Calculated properties

Within r2SCAN meta-GGA, lanthanum copper tin sulfide (LaCuSnS3) [P21/m] (-2% (001) biaxial strain) (remark: doubtful: it relaxed to a cell whose proportions differ from the given one's by over 8%) is found to have a low-frequency dielectric constant of 17.3. lutetium aluminum gallium nitride (Lu2Al2GaN5) [R-3m] (-1.2% [1-100] uniaxial strain) was studied in r2SCAN meta-GGA, where its low-frequency dielectric constant equals 38.2.